{"formula": "ScGe₂SbS₅", "case": "free-standing 2D crystal, in-plane ε_xx = ε_yy = -1%", "xc": "DFT-PBE", "remark": "doubtful", "electron affinity χ [eV]": 5.46}
{"formula": "Re2MoS5Se", "case": "sheet", "xc": "DFT-PBEsol", "remark": "doubtful", "electron affinity χ [eV]": 4.47}
{"formula": "CrGeTe₃", "case": "free-standing 2D crystal", "xc": "DFT-PBEsol", "electron affinity χ [eV]": 4.68}
{"formula": "GaTe", "case": "free-standing 2D crystal, +2% in-plane uniaxial strain perpendicular to the shortest lattice vector", "xc": "PBE+D3(BJ)", "electron affinity χ [eV]": 3.88}
{"formula": "MgCdCl₄", "case": "free-standing 2D crystal, +2% in-plane uniaxial strain perpendicular to the shortest lattice vector, other dimensions fixed", "xc": "HSE06@PBE", "electron affinity χ [eV]": 3.16}
{"formula": "GeTe", "case": "free-standing 2D crystal, in-plane ε_xx = ε_yy = +1.5%", "xc": "SCAN", "electron affinity χ [eV]": 3.53}
{"formula": "InGaSSe", "case": "sheet, -0.5% biaxial strain in its plane", "xc": "DFT-PBEsol", "electron affinity χ [eV]": 4.20}
{"formula": "CuF₂", "case": "free-standing 2D crystal", "xc": "BLYP", "electron affinity χ [eV]": 7.02}
{"formula": "NiCl₂", "case": "free-standing 2D crystal, in-plane ε_xx = ε_yy = +1.2%", "xc": "DFT-PBE", "electron affinity χ [eV]": 5.55}
{"formula": "Ga₂SeS", "case": "free-standing 2D crystal", "xc": "DFT-PBE", "remark": "doubtful", "electron affinity χ [eV]": 4.10}
{"formula": "MgCl2", "case": "sheet", "xc": "DFT (LDA)", "electron affinity χ [eV]": 1.84}
{"formula": "HfSnS₂Se₂", "case": "free-standing 2D crystal, in-plane ε_xx = ε_yy = +3%", "xc": "DFT-PBEsol", "remark": "doubtful", "electron affinity χ [eV]": 6.11}